At the r²SCAN + harmonic transition-state theory level, a regular silicon–oxygen bond near the interface of monoclinic HfO2(001) on amorphous SiO2 (0.6 Å into the amorphous SiO2 from interface 1, total charge 0, reaction: Si-O + NH3 → Si-NH2 + H-O) (remark: one path at one site in one model; the bonds that change differ from those named; more than one step, with one saddle converged; only H's modes are counted, with one too many at the saddle; no tunnelling; not checked against measurements) shows a deuterium kinetic isotope effect (kH/kD) on the forward rate constant at 125 °C of 2.5, a deuterium kinetic isotope effect (kH/kD) on the forward rate constant at 400 °C of 1.6, a kr,H/kr,D at 125 °C of 1.8 and a kr,H/kr,D at 400 °C of 1.4.
At the r²SCAN + harmonic transition-state theory level, vacant O site near the boundary between non-crystalline La2O3 and non-crystalline SiO2 (1.2 Å into the amorphous SiO2 from interface 1, total charge +1, reaction: Si-H-Si → Si-Si + H on a nearby anion) (remark: one path at one site in one model; an end point may not be fully relaxed; only H's modes are counted; no tunnelling; not checked against measurements) shows a deuterium kinetic isotope effect (kH/kD) on the forward rate constant at 125 °C of 1.8 and a deuterium kinetic isotope effect (kH/kD) on the forward rate constant at 400 °C of 1.5.
At the r²SCAN + harmonic transition-state theory level, a Si dangling bond (backed by two Si and one Ge, a model of the Pb1 centre) near the interface of SiO2 on Si0.5Ge0.5(001) strained to Si (1.0 Å into the Si0.5Ge0.5 from interface 1, total charge 0, reaction: Si• + NH3 → Si-NH2 + H) (remark: one path at one site in one model; the bonds that change differ from those named; the released atom ends up bonded, not free; only H's modes are counted; no tunnelling; not checked against measurements) shows a deuterium kinetic isotope effect (kH/kD) on the forward rate constant at 125 °C of 5.2 and a deuterium kinetic isotope effect (kH/kD) on the forward rate constant at 400 °C of 2.7.
At the r²SCAN + harmonic transition-state theory level, a vacant O site near the interface of SiO2 on both polar faces of GaN (1.8 Å into the amorphous SiO2 from interface 2, the N face, (000-1), of GaN against SiO2, total charge +1, reaction: H in the O vacancy → the vacancy + H on a nearby anion) (remark: one path at one site in one model; only H's modes are counted; no tunnelling; not checked against measurements) shows a deuterium kinetic isotope effect (kH/kD) on the forward rate constant at 125 °C of 2.3, a deuterium kinetic isotope effect (kH/kD) on the forward rate constant at 400 °C of 1.8, a kr,H/kr,D at 125 °C of 4.5 and a kr,H/kr,D at 400 °C of 2.6.